Simulation summary

Compound, Space group, Case, Method, Remark, Result
Ga2CO, "R3m, rhombohedral", -, DFT (PBE), -, DOS within ~0.2 eV of EF 0.126 states/eV per atom
TiVP2S6, "C2, monoclinic", "nanosheet, layer count 1", PBE+D3(BJ), doubtful, mean nearest-neighbour distance 2.141 angstrom; thickness between the outermost atoms 3.159 angstrom; lattice constant a 5.836 angstrom